Relaxed structures from a DFT study of these cases:
- P on Si's site with added H near the interface of HfO2/SiO2 on Si0.75Ge0.25(001) strained to Si
- P on Si's site near the interface of HfO2/SiO2 on Si0.75Ge0.25(001) strained to Si

They can include metastable forms and reference structures, such as a clean host or a free molecule. Learned potentials proposed many of the starting structures, and made any amorphous part.

A periodic cell (Ge22H5Hf33O130PSi99, charge +2), relaxed in r2SCAN:
290
Lattice="10.8885 0 0 0 10.8885 0 1.0626 -0.3853 38.1647" pbc="T T T"
O 2.869 2.737 0.115
Si 4.069 3.84 0.212
O 8.341 8.105 0.171
Si 9.499 9.248 0.194
Si 1.61 1.727 0.311
Si 2.022 7.027 0.272
Si 4.103 9.361 0.265
Si 7.229 6.951 0.393
Si 7.525 1.774 0.463
Si 9.172 3.541 0.468
Ge 2.852 0.026 1.533
Si 0.274 8.112 1.495
Si 8.535 0.027 1.633
Si 5.706 2.747 1.602
Si 3.089 5.479 1.638
Ge 5.613 8.152 1.637
Ge 8.332 5.351 1.729
Ge 0.086 2.724 1.771
Si 4.323 1.341 2.919
Si 9.839 6.754 2.942
Ge 1.582 4.178 2.987
Si 1.55 9.489 2.96
Ge 7.046 9.583 2.961
Si 6.946 4.054 3.127
Si 4.359 6.772 3.105
Si 9.788 1.26 3.173
Ge 8.431 8.12 4.345
Si 5.636 0.007 4.374
Ge 2.961 2.698 4.354
Si 8.372 2.678 4.43
Si 0.222 5.469 4.437
Si 2.937 8.166 4.368
Si 5.681 5.433 4.506
Si 0.287 10.807 4.463
Si 7.005 1.325 5.748
Si 1.595 6.814 5.747
Si 1.62 1.324 5.796
Si 4.294 4.062 5.772
Si 9.763 4.053 5.779
Si 7.074 6.783 5.815
Si 4.312 9.508 5.765
Si 9.776 9.475 5.761
Ge 8.386 -0.046 7.131
Ge 5.638 2.67 7.146
Si 2.989 -0.005 7.169
Si 0.244 2.689 7.157
Ge 2.941 5.438 7.152
Si 8.442 5.427 7.177
Ge 0.21 8.109 7.173
Si 5.685 8.144 7.157
Si 9.774 1.315 8.513
Si 1.591 4.056 8.533
Ge 7.023 4.072 8.534
Si 4.338 6.779 8.54
Ge 1.594 9.522 8.55
Si 7.045 9.473 8.541
Si 4.321 1.319 8.587
Si 9.762 6.754 8.601
Si 5.719 -0.052 9.914
Si 11.062 -0.044 9.931
Ge 8.383 2.638 9.938
Si 2.975 2.743 9.905
Si 5.653 5.417 9.941
Si 11.16 5.406 9.937
Si 8.392 8.139 9.943
Ge 2.982 8.125 9.97
Si 1.595 1.34 11.147
Si 9.78 4.033 11.226
Si 7.011 6.773 11.271
Si 4.403 9.5 11.297
Si 7.054 1.231 11.361
Si 4.347 4.058 11.359
Si 1.606 6.752 11.363
Si 9.729 9.478 11.369
Ge 3.003 0.057 12.534
Ge 11.09 2.606 12.556
Ge 8.422 5.433 12.625
Si 5.69 2.609 12.708
Si 3.008 5.447 12.748
Si 11.118 8.117 12.719
Si 8.367 -0.101 12.828
Ge 5.725 8.133 12.76
Si 7.283 3.81 13.859
Ge 1.562 4.023 13.918
Si 1.658 9.565 13.887
Si 4.319 1.299 14.114
Si 9.807 1.257 14.072
Si 9.745 6.772 14.108
Si 4.175 6.974 14.21
Ge 7.016 9.467 14.378
Si 0.577 0.15 15.322
Si 2.665 2.484 15.271
H 5.856 4.593 15.281
Si 10.934 5.16 15.285
Si 8.77 2.881 15.372
Si 3.226 8.81 15.436
Si 5.07 10.403 15.464
Si 8.194 7.744 15.619
P 5.568 5.929 15.695
O 1.621 1.328 15.767
O 9.851 4.027 15.84
O 6.991 6.553 15.822
H 0.828 5.789 16.366
O 3.072 3.322 16.602
O 8.086 2.191 16.674
O 11.156 10.231 16.706
H 5.355 -0.065 16.863
O 2.436 8.653 16.881
O 4.95 5.83 17.12
O 8.769 7.976 17.123
Si 1.215 9.367 17.731
O 6.399 3.736 17.838
Si 7.736 2.809 18.145
Si 2.544 3.373 18.149
O 10.004 5.895 18.127
O 1.011 3.949 18.217
Si 5.245 4.744 18.373
Si 9.712 7.466 18.378
O 11.125 8.249 18.356
O 9.131 3.507 18.623
O 2.656 1.895 18.751
O 3.768 4.251 18.808
Si 10.446 4.481 18.817
O 1.884 10.279 18.873
O 7.212 1.687 19.159
O 5.94 5.583 19.531
Si 2.022 0.774 19.731
O 8.926 7.718 19.785
O 11.422 1.323 20.077
O 6.6 10.163 20.134
Si 7.431 0.661 20.407
O 10.682 4.74 20.37
O 9.045 0.419 20.478
O 2.898 0.585 21.058
Si 6.379 5.217 21.061
Si 10.31 1.095 21.211
O 7.819 4.55 21.268
Si 9.168 8.025 21.378
Hf 5.975 8.874 21.49
O 5.264 4.174 21.633
O 10.373 8.973 21.641
O 6.378 6.711 21.702
O 7.028 1.275 21.83
O 3.245 5.784 21.817
Hf 9.704 4.509 22.027
O 4.131 8.261 22.009
O 9.993 2.474 22.068
O 9.296 6.628 22.246
O 7.848 8.641 22.204
O 2.833 3.165 22.339
O 1.534 7.724 22.285
Si 3.861 4.394 22.378
O 10.89 0.288 22.492
Si 2.999 7.218 22.517
O 5.347 10.33 22.748
Hf 3.134 1.057 22.982
O 11.283 4.86 23.307
Hf 0.654 9.251 23.253
O 2.534 9.979 23.441
Hf 7.567 6.699 23.527
Hf 6.551 0.889 23.728
O 4.879 2.003 23.775
O 1.539 1.821 23.864
O 3.805 4.641 24.024
O 6.455 5.059 23.969
Hf 10.392 1.549 24.137
O 8.844 4.903 24.114
O 8.375 2.016 24.171
O 3.33 7.247 24.191
O 5.86 7.667 24.211
Hf 1.815 3.842 24.34
Hf 4.404 9.229 24.3
O 11.449 7.848 24.794
Hf 10.414 6.06 24.911
O 10.616 10.609 24.894
O 8.728 7.495 24.966
Hf 5.021 5.958 25.144
O 6.192 10.177 25.058
O 3.685 0.358 25.203
Hf 7.477 3.643 25.175
O 10.976 3.099 25.414
O 1.363 5.5 25.633
O 6.561 1.698 25.726
Hf 4.526 2.226 25.91
O 2.69 3.019 26.05
O 5.564 4.042 26.073
Hf 2.134 7.339 26.163
O 3.695 8.794 26.192
O 6.692 6.28 26.474
O 3.74 6.052 26.663
O 8.577 9.786 26.693
O 9.774 6.009 26.78
Hf 6.786 -0.242 26.933
Hf 10.496 10.432 26.947
O 1.43 0.789 27.004
Hf 8.277 7.606 26.963
O 1.252 9.127 27.024
O 7.976 3.769 27.064
Hf 2.99 10.488 27.068
O 9.901 1.468 27.177
Hf 0.912 2.728 27.316
O 4.672 0.879 27.51
O 6.479 8.807 27.717
Hf 6.489 4.922 28.05
O 1.919 6.913 28.226
O 9.945 7.953 28.197
O 7.25 1.133 28.356
O 10.367 3.919 28.364
Hf 8.854 2.5 28.533
O 2.225 3.795 28.471
O 4.89 3.644 28.577
Hf 3.347 5.484 28.64
O 7.998 6.178 28.713
Hf 9.93 5.858 28.918
O 5.2 6.379 29.002
O 2.744 9.726 29.02
O 10.602 10.344 29.03
Hf 0.81 8.518 29.135
Hf 5.583 1.88 29.361
O 0.908 1.873 29.503
Hf 5.752 8.317 29.549
O 7.278 3.474 29.561
O 5.391 10.467 29.806
O 3.717 1.501 30.056
O 11.052 6.938 30.278
O 9.258 1.883 30.43
Hf 2.346 2.967 30.35
O 2.897 5.11 30.533
O 7.367 8.191 30.53
Hf 10.884 0.494 30.739
Hf 3.591 10.353 30.67
O 9.519 4.664 30.901
O 4.384 8.458 31.045
O 0.903 9.362 31.043
O 5.841 2.495 31.395
Hf 7.914 3.238 31.547
O 1.934 0.854 31.759
O 1.045 3.688 31.804
Si 10.565 4.499 32.112
Si 7.694 8.403 32.096
O 3.491 3.377 32.226
O 7.063 4.923 32.234
Hf 11.147 7.863 32.288
O 9.867 0.089 32.43
O 2.377 7.208 32.419
O 9.155 7.848 32.377
O 7.44 9.954 32.457
Hf 2.5 5.18 32.601
Si 4.819 2.594 32.665
O 7.795 1.708 32.801
O 11.218 5.809 32.783
O 6.485 7.589 32.918
O 3.202 9.831 32.856
Si 8.393 0.241 33.066
Si 2.738 0.468 33.141
O 4.249 1.116 33.053
O 4.71 5.936 33.097
Hf 4.041 7.946 33.109
O 9.754 3.572 33.215
Si 6.359 5.935 33.24
O 5.432 3.31 34.003
O 11.201 8.701 34.096
O 1.918 0.768 34.467
O 2.422 5.165 34.572
O 8.257 0.042 34.694
O 7.173 5.831 34.66
Si 9.973 3.416 34.867
O 3.408 7.586 34.981
O 11.5 2.872 35.226
O 8.791 2.486 35.433
O 9.631 4.892 35.425
O 9.257 7.45 35.418
O 3.484 2.529 35.506
Si 5.111 2.779 35.518
Si 10.761 8.11 35.515
Si 1.95 1.952 35.576
Si 8.483 6.039 35.6
Si 2.433 6.418 35.583
Si 7.802 1.217 35.696
O 6.191 1.55 35.674
O 11.821 6.952 35.909
O 5.449 3.769 36.785
O 10.816 9.187 36.776
O 1.857 1.257 37.049
O 2.853 5.828 37.057
O 7.875 5.955 37.116
O 8.122 0.733 37.206
H 5.825 9.547 37.229
H 10.759 3.613 37.335
O 4.054 7.873 37.979

A periodic cell (Ge22H5Hf33O130PSi99, charge +2), relaxed in r2SCAN:
290
Lattice="10.8885 0 0 0 10.8885 0 1.0626 -0.3853 38.1647" pbc="T T T"
O 2.826 2.774 0.116
Si 4.034 3.869 0.213
O 8.294 8.144 0.165
Si 9.462 9.275 0.192
Si 1.574 1.756 0.316
Si 1.982 7.058 0.276
Si 4.052 9.4 0.264
Si 7.191 6.981 0.392
Si 7.489 1.807 0.469
Si 9.128 3.58 0.472
Ge 2.81 0.062 1.541
Si 0.23 8.14 1.496
Si 8.498 0.059 1.631
Si 5.665 2.778 1.605
Si 3.052 5.512 1.635
Ge 5.568 8.187 1.622
Ge 8.287 5.388 1.737
Ge 10.931 2.759 1.764
Si 4.278 1.381 2.928
Ge 1.536 4.216 2.982
Si 9.792 6.793 2.952
Si 1.501 9.525 2.962
Ge 6.998 9.62 2.954
Si 6.896 4.093 3.132
Si 4.312 6.817 3.101
Si 9.744 1.299 3.171
Ge 8.379 8.163 4.341
Si 5.593 0.044 4.373
Ge 2.909 2.741 4.351
Si 8.324 2.716 4.429
Si 0.178 5.506 4.434
Si 2.888 8.206 4.37
Si 0.239 -0.043 4.463
Si 5.625 5.481 4.503
Si 1.54 6.855 5.749
Si 1.565 1.371 5.794
Si 6.956 1.368 5.751
Si 4.232 4.116 5.77
Si 9.712 4.096 5.778
Si 7.014 6.836 5.813
Si 9.717 9.525 5.762
Si 4.263 9.553 5.766
Ge 8.339 0.005 7.139
Ge 5.584 2.729 7.131
Si 2.942 0.049 7.164
Si 11.074 2.728 7.159
Ge 2.879 5.484 7.162
Si 8.374 5.471 7.163
Ge 11.032 8.146 7.165
Si 5.636 8.2 7.165
Si 9.719 1.365 8.532
Si 1.518 4.099 8.545
Ge 6.979 4.107 8.537
Si 4.3 6.815 8.536
Ge 1.539 9.565 8.526
Si 4.271 1.389 8.572
Si 9.675 6.8 8.586
Si 6.993 9.537 8.564
Si 11.015 -0.011 9.922
Si 5.679 0.058 9.912
Si 2.925 2.793 9.908
Si 11.041 5.438 9.924
Si 5.612 5.461 9.945
Ge 2.937 8.174 9.939
Ge 8.33 2.688 9.964
Si 8.327 8.174 9.961
Si 1.519 1.403 11.134
Si 4.329 9.612 11.23
Si 9.656 4.119 11.293
Si 1.493 6.814 11.27
Si 6.93 6.826 11.308
Si 6.978 1.339 11.429
Si 4.289 4.123 11.364
Si 9.66 9.537 11.367
Ge 2.942 0.125 12.512
Ge 11.013 2.651 12.546
Si 2.861 5.505 12.657
Ge 8.317 5.507 12.73
Ge 5.603 8.237 12.719
Si 11.08 8.171 12.682
Si 8.296 -0.064 12.839
Si 5.615 2.724 12.795
Ge 1.541 4.022 13.898
Si 3.841 7.206 13.926
Si 1.692 9.542 13.855
Si 9.813 1.229 14.057
Si 4.282 1.298 14.108
Si 9.79 6.817 14.111
Si 7.141 3.932 14.165
Ge 6.993 9.44 14.394
H 5.293 6.214 14.678
Si 2.636 2.465 15.25
Si 0.578 0.107 15.313
Si 10.95 5.169 15.282
Si 8.838 2.833 15.395
Si 3.252 8.82 15.477
Si 5.072 10.418 15.468
P 6.18 5.503 15.56
Si 8.327 7.795 15.665
O 1.571 1.328 15.751
O 9.858 4.046 15.838
O 7.254 6.527 16.007
H 0.838 5.799 16.367
O 3.049 3.295 16.571
O 8.264 2.082 16.714
O 11.171 10.192 16.704
O 5.233 5.337 16.786
H 5.308 -0.024 16.869
O 2.441 8.628 16.89
O 8.908 8.072 17.157
Si 1.243 9.365 17.75
O 6.535 3.515 17.931
Si 2.6 3.381 18.132
Si 7.908 2.667 18.196
O 1.089 3.993 18.241
O 10.037 5.898 18.161
Si 5.387 4.587 18.284
Si 9.78 7.479 18.424
O 11.202 8.249 18.441
O 9.256 3.452 18.656
O 3.872 4.239 18.718
O 2.712 1.919 18.77
Si 10.52 4.489 18.848
O 1.946 10.306 18.84
O 7.409 1.516 19.173
O 6.03 5.529 19.406
Si 2.076 0.782 19.728
O 8.973 7.716 19.816
O 0.579 1.313 20.069
O 6.672 10.057 20.156
Si 7.539 0.525 20.447
O 10.742 4.744 20.404
O 9.147 0.271 20.556
Si 6.416 5.186 20.969
O 2.947 0.561 21.051
Si 10.39 1.042 21.227
O 7.848 4.508 21.219
Si 9.19 7.992 21.415
Hf 5.99 8.808 21.518
O 5.279 4.17 21.554
O 6.406 6.667 21.635
O 10.375 8.952 21.722
O 7.107 1.177 21.843
O 3.243 5.748 21.811
Hf 9.721 4.461 22.028
O 4.135 8.216 21.977
O 10.023 2.421 22.065
O 9.318 6.577 22.248
O 7.863 8.579 22.245
O 2.875 3.124 22.316
Si 3.892 4.363 22.345
O 1.543 7.691 22.302
O 11.027 0.274 22.5
Si 3.01 7.183 22.514
O 5.357 10.294 22.758
Hf 3.17 1.027 22.978
O 11.302 4.812 23.309
Hf 0.691 9.224 23.286
Hf 7.586 6.65 23.512
O 2.58 9.943 23.452
Hf 6.581 0.837 23.736
O 4.917 1.966 23.766
O 1.593 1.806 23.887
O 3.842 4.604 23.997
O 6.473 5.015 23.958
Hf 10.436 1.529 24.138
O 8.865 4.857 24.105
O 8.41 1.977 24.178
O 3.351 7.216 24.189
O 5.873 7.629 24.164
Hf 1.854 3.821 24.34
Hf 4.422 9.201 24.314
O 11.464 7.817 24.817
Hf 10.433 6.023 24.908
O 10.637 10.588 24.896
O 8.738 7.448 24.956
Hf 5.038 5.924 25.132
O 6.218 10.135 25.069
O 3.715 0.332 25.214
Hf 7.499 3.604 25.17
O 11.004 3.071 25.417
O 1.386 5.471 25.63
O 6.586 1.661 25.728
Hf 4.548 2.197 25.909
O 2.72 3.004 26.058
O 5.587 4.011 26.066
Hf 2.154 7.309 26.174
O 3.714 8.765 26.203
O 6.7 6.264 26.462
O 3.762 6.018 26.658
O 8.598 9.76 26.689
O 9.792 5.982 26.775
Hf 6.812 -0.264 26.941
O 1.451 0.769 27.005
Hf 8.296 7.58 26.955
O 1.274 9.109 27.029
Hf 10.515 10.412 26.954
O 7.993 3.749 27.06
Hf 3.009 10.465 27.076
O 9.92 1.447 27.185
Hf 0.932 2.707 27.321
O 4.689 0.864 27.517
O 6.499 8.787 27.722
Hf 6.504 4.905 28.039
O 1.941 6.891 28.23
O 9.967 7.931 28.188
O 7.267 1.116 28.363
O 10.385 3.902 28.365
Hf 8.871 2.484 28.537
O 2.24 3.773 28.478
O 4.905 3.634 28.574
Hf 3.37 5.457 28.645
O 8.013 6.163 28.7
Hf 9.946 5.841 28.918
O 5.218 6.362 29.001
O 2.758 9.711 29.028
O 10.613 10.323 29.033
Hf 0.826 8.5 29.139
Hf 5.595 1.868 29.363
O 0.916 1.853 29.503
O 7.289 3.46 29.558
Hf 5.762 8.301 29.551
O 5.405 10.456 29.81
O 3.728 1.491 30.058
O 11.064 6.923 30.279
O 9.269 1.873 30.434
Hf 2.349 2.95 30.359
O 2.908 5.095 30.535
O 7.376 8.178 30.532
Hf 10.89 0.478 30.744
Hf 3.607 10.345 30.676
O 9.523 4.659 30.894
O 4.393 8.447 31.047
O 0.905 9.35 31.047
O 5.841 2.496 31.395
Hf 7.917 3.232 31.548
O 1.939 0.848 31.759
O 1.043 3.681 31.803
Si 10.564 4.495 32.109
Si 7.698 8.391 32.1
O 3.486 3.364 32.233
O 7.063 4.916 32.231
Hf 11.149 7.855 32.294
O 9.869 0.081 32.436
O 2.378 7.201 32.419
O 9.158 7.832 32.379
O 7.446 9.941 32.463
Hf 2.5 5.173 32.605
Si 4.82 2.589 32.667
O 7.793 1.698 32.794
O 11.219 5.801 32.785
O 6.483 7.579 32.917
O 3.206 9.826 32.857
Si 8.393 0.234 33.071
Si 2.741 0.464 33.143
O 4.254 1.108 33.053
O 4.707 5.928 33.096
Hf 4.042 7.938 33.111
O 9.743 3.573 33.209
Si 6.356 5.926 33.24
O 5.426 3.313 34.003
O 11.193 8.706 34.094
O 1.915 0.769 34.464
O 2.416 5.17 34.576
O 8.246 0.046 34.699
O 7.165 5.824 34.66
Si 9.96 3.42 34.863
O 3.403 7.588 34.98
O 11.487 2.874 35.219
O 8.776 2.492 35.425
O 9.621 4.896 35.421
O 9.245 7.455 35.413
O 3.471 2.533 35.502
Si 5.097 2.786 35.52
Si 10.747 8.119 35.514
Si 1.937 1.955 35.572
Si 8.473 6.043 35.601
Si 2.422 6.426 35.585
Si 7.787 1.225 35.696
O 6.175 1.557 35.673
O 11.809 6.963 35.905
O 5.427 3.78 36.785
O 10.794 9.199 36.772
O 1.834 1.268 37.047
O 2.835 5.846 37.063
O 7.861 5.966 37.115
O 8.1 0.755 37.211
H 5.767 9.591 37.227
H 10.711 3.655 37.338
O 3.996 7.917 37.98

A periodic cell (Ge22H5Hf33O130PSi99, charge +1, net moment 1 μB), relaxed in r2SCAN:
290
Lattice="10.8885 0 0 0 10.8885 0 1.0626 -0.3853 38.1647" pbc="T T T"
O 2.84 2.757 0.097
O 8.309 8.127 0.15
Si 4.047 3.853 0.234
Si 9.475 9.262 0.215
Si 1.59 1.742 0.333
Si 1.997 7.05 0.302
Si 4.069 9.383 0.301
Si 7.203 6.971 0.413
Si 7.501 1.795 0.496
Si 9.14 3.565 0.501
Si 0.242 8.128 1.516
Si 8.511 0.043 1.65
Ge 2.821 0.05 1.559
Si 5.675 2.764 1.624
Ge 5.586 8.169 1.648
Si 3.068 5.498 1.651
Ge 0.064 2.743 1.778
Ge 8.298 5.38 1.752
Si 4.29 1.366 2.956
Ge 1.554 4.2 3.01
Si 9.805 6.779 2.98
Si 1.517 9.513 2.99
Ge 7.017 9.604 2.986
Si 4.332 6.795 3.129
Si 9.763 1.284 3.192
Si 6.912 4.081 3.154
Si 5.609 0.03 4.392
Ge 2.927 2.726 4.375
Si 8.344 2.703 4.449
Ge 8.398 8.149 4.368
Si 2.909 8.19 4.391
Si 0.199 5.495 4.453
Si 5.647 5.462 4.537
Si 0.254 10.833 4.492
Si 1.586 1.359 5.828
Si 6.973 1.354 5.775
Si 4.253 4.092 5.807
Si 9.733 4.085 5.804
Si 1.563 6.841 5.776
Si 4.283 9.539 5.793
Si 9.737 9.507 5.797
Si 7.039 6.821 5.851
Si 2.964 0.033 7.194
Ge 8.351 -0.012 7.161
Si 0.207 2.722 7.19
Ge 5.606 2.702 7.166
Ge 2.901 5.469 7.185
Si 8.41 5.461 7.199
Ge 11.063 8.132 7.193
Si 5.653 8.186 7.196
Si 4.294 1.358 8.62
Si 9.732 1.353 8.552
Si 1.541 4.098 8.583
Ge 6.992 4.106 8.562
Si 4.308 6.807 8.572
Si 9.724 6.787 8.634
Si 7.008 9.525 8.597
Ge 1.561 9.554 8.565
Si 11.029 -0.018 9.94
Si 2.95 2.785 9.932
Si 5.691 0.016 9.977
Ge 8.344 2.678 9.97
Si 11.098 5.44 9.994
Si 5.63 5.457 9.969
Ge 2.948 8.159 9.982
Si 8.36 8.17 9.979
Si 1.554 1.378 11.15
Si 9.686 4.09 11.301
Si 6.98 6.81 11.321
Si 4.365 9.533 11.315
Si 7.006 1.329 11.448
Si 4.314 4.108 11.393
Si 1.557 6.809 11.385
Si 9.69 9.526 11.395
Ge 2.946 0.076 12.521
Ge 11.034 2.622 12.544
Si 2.995 5.535 12.742
Ge 8.329 5.451 12.711
Si 11.079 8.174 12.749
Si 8.336 -0.053 12.848
Si 5.662 2.731 12.802
Ge 5.675 8.172 12.777
Ge 1.517 4.087 13.861
Si 1.643 9.6 13.924
Si 4.301 1.288 14.081
Si 9.786 1.287 14.094
Si 9.707 6.809 14.124
Si 7.052 4.045 14.206
Si 4.194 6.973 14.245
Ge 7.004 9.491 14.391
Si 2.581 2.437 15.09
Si 0.545 0.179 15.331
Si 10.902 5.188 15.274
P 5.807 5.702 15.328
Si 8.759 2.916 15.355
Si 3.233 8.801 15.407
Si 5.038 10.405 15.454
Si 8.171 7.763 15.637
O 1.555 1.41 15.818
O 9.849 4.052 15.871
O 6.918 6.655 15.933
H 3.676 4.089 16.372
H 0.817 5.798 16.357
O 3.052 3.343 16.547
O 8.21 2.128 16.684
O 5.041 5.208 16.692
O 11.162 10.258 16.736
H 5.309 -0.013 16.843
O 2.429 8.614 16.862
O 8.776 7.975 17.147
Si 1.227 9.343 17.7
O 6.541 3.57 17.99
Si 7.893 2.674 18.17
Si 2.565 3.355 18.206
Si 5.375 4.631 18.233
O 10.006 5.874 18.17
O 1.081 3.973 18.256
Si 9.723 7.461 18.377
O 11.14 8.235 18.36
O 2.691 1.854 18.695
O 9.258 3.41 18.678
O 3.864 4.198 18.705
Si 10.488 4.475 18.844
O 1.917 10.236 18.863
O 7.387 1.515 19.143
O 5.947 5.612 19.366
Si 2.059 0.727 19.698
O 8.956 7.713 19.801
O 0.585 1.312 20.055
O 6.662 10.067 20.139
Si 7.528 0.538 20.418
O 10.743 4.732 20.398
O 9.137 0.281 20.532
Si 6.39 5.223 20.912
O 2.951 0.569 21.018
Si 10.38 1.048 21.202
O 7.828 4.548 21.15
Si 9.175 7.995 21.392
O 5.269 4.196 21.516
Hf 5.98 8.82 21.492
O 6.384 6.685 21.616
O 10.355 8.956 21.717
O 7.101 1.184 21.823
O 3.231 5.762 21.794
O 10.007 2.426 22.041
Hf 9.692 4.466 22.001
O 4.125 8.232 21.988
O 9.303 6.582 22.235
O 7.847 8.585 22.228
O 2.876 3.134 22.282
Si 3.888 4.377 22.321
O 1.531 7.7 22.293
O 11.014 0.281 22.48
Si 2.998 7.193 22.506
O 5.347 10.305 22.74
Hf 3.165 1.034 22.948
O 11.28 4.807 23.289
Hf 0.676 9.235 23.272
O 2.566 9.958 23.432
Hf 7.567 6.657 23.493
Hf 6.574 0.844 23.715
O 4.908 1.971 23.746
O 1.587 1.819 23.855
O 6.459 5.02 23.943
O 3.834 4.612 23.974
Hf 10.429 1.54 24.115
O 8.847 4.862 24.087
O 8.403 1.987 24.163
O 3.336 7.219 24.18
O 5.86 7.631 24.161
Hf 1.843 3.83 24.319
Hf 4.412 9.207 24.293
O 11.449 7.827 24.805
Hf 10.418 6.03 24.887
O 8.72 7.451 24.94
O 10.632 10.603 24.883
Hf 5.027 5.926 25.123
O 6.212 10.141 25.051
O 3.709 0.334 25.2
Hf 7.486 3.61 25.16
O 11.001 3.07 25.403
O 1.373 5.479 25.605
O 6.577 1.668 25.708
Hf 4.537 2.195 25.892
O 2.712 3.011 26.036
O 5.574 4.013 26.053
Hf 2.143 7.313 26.162
O 3.704 8.769 26.185
O 6.692 6.265 26.454
O 3.748 6.021 26.646
O 8.595 9.766 26.676
O 9.786 5.99 26.758
Hf 6.806 -0.257 26.925
Hf 8.29 7.583 26.943
Hf 10.512 10.42 26.945
O 1.451 0.774 26.995
O 7.985 3.753 27.048
O 1.268 9.114 27.02
Hf 3.006 10.466 27.069
O 9.919 1.453 27.181
Hf 0.93 2.712 27.312
O 4.686 0.867 27.503
O 6.494 8.798 27.712
Hf 6.501 4.91 28.035
O 1.934 6.896 28.217
O 9.96 7.935 28.178
O 7.262 1.125 28.346
O 10.382 3.911 28.35
Hf 8.868 2.491 28.532
O 2.241 3.778 28.465
O 4.905 3.642 28.572
Hf 3.366 5.465 28.64
O 8.01 6.169 28.69
Hf 9.944 5.848 28.912
O 5.215 6.373 28.989
O 2.758 9.716 29.021
O 10.612 10.328 29.023
Hf 0.821 8.505 29.135
Hf 5.595 1.873 29.361
O 0.916 1.861 29.494
Hf 5.76 8.312 29.548
O 7.292 3.469 29.552
O 5.406 10.468 29.805
O 3.725 1.498 30.045
O 11.062 6.927 30.267
O 9.27 1.876 30.422
Hf 2.349 2.959 30.354
O 2.903 5.1 30.526
O 7.373 8.185 30.528
Hf 10.892 0.483 30.739
Hf 3.605 10.352 30.674
O 9.53 4.662 30.888
O 4.395 8.458 31.04
O 0.902 9.353 31.04
O 5.843 2.502 31.39
Hf 7.921 3.239 31.551
O 1.939 0.851 31.75
O 1.047 3.683 31.8
Si 10.568 4.497 32.108
Si 7.702 8.394 32.097
O 3.494 3.372 32.223
O 7.066 4.921 32.23
Hf 11.155 7.862 32.305
O 9.872 0.088 32.428
O 2.385 7.204 32.413
O 9.164 7.833 32.362
O 7.454 9.944 32.461
Hf 2.507 5.176 32.613
Si 4.824 2.593 32.669
O 7.796 1.698 32.779
O 11.226 5.806 32.776
O 3.201 9.829 32.847
O 6.49 7.583 32.915
O 4.254 1.106 33.03
Si 8.399 0.238 33.074
Si 2.739 0.468 33.14
O 4.713 5.934 33.092
Hf 4.044 7.942 33.12
O 9.747 3.578 33.206
Si 6.364 5.929 33.247
O 5.43 3.309 34.004
O 11.187 8.708 34.097
O 1.917 0.772 34.459
O 2.429 5.178 34.574
O 8.254 0.052 34.697
O 7.172 5.827 34.662
Si 9.968 3.422 34.87
O 3.405 7.59 34.974
O 11.496 2.874 35.211
O 8.778 2.492 35.411
O 9.627 4.9 35.414
O 9.247 7.455 35.406
O 3.478 2.53 35.486
Si 5.105 2.783 35.532
Si 10.747 8.121 35.528
Si 1.945 1.951 35.585
Si 8.477 6.045 35.617
Si 2.429 6.426 35.6
Si 7.797 1.225 35.711
O 6.184 1.551 35.664
O 11.81 6.956 35.884
O 5.439 3.771 36.792
O 10.809 9.19 36.784
O 1.849 1.26 37.049
O 2.84 5.852 37.071
O 7.868 5.963 37.123
O 8.118 0.761 37.217
H 10.702 3.62 37.35
H 5.79 9.575 37.265
O 4.016 7.902 37.987
